Computed values

* HfTiSi$_{6}$O$_{16}$ (C2): DFT (PBE) (remark: doubtful: it includes the strain energy of another functional's geometry) ΔE$_{mix}$ vs. C2 TiSi$_{3}$O$_{8}$ and C2 HfSi$_{3}$O$_{8}$ -0.818 meV atom⁻¹